Within HSE06 on r2SCAN geometries, an O atom (bonded to 1 In, 1 Ga and 1 Zn; 2.59 Å from the defect) at an O vacancy holding one H (charge +1; as H on metal; the missing O was bonded to 2 In and 2 Ga; nearest metals Ga at 1.9 Å, In at 2.2 Å, Ga at 2.6 Å, In at 2.8 Å and In at 3.5 Å) in amorphous InGaZnO4 (cooled at 270 K/ps) (remark: such values missed their lab check; a learned potential made the glass) is found to have a C_Q (e²qQ/h) of ¹⁷O of 5.87 MHz.